- diamond cubic Si (Fd-3m), Ge on Si's site next to interstitial Si, charge -1, spin 1/2, about Cs symmetry, nucleus: Si with 3 Si at 2.29 to 2.47 Å and 1 Ge at 2.50 Å, part of the defect, 2.5 Å from the atom with the most spin: r2SCAN on HSE06 geometries (remark: probably depends on the cell's size; sensitive to the k-mesh; the isotropic part lacks core polarization) A_iso(²⁹Si) -24.1 MHz, anisotropic ²⁹Si hyperfine constant b (A∥ = a + 2b) -15.3 MHz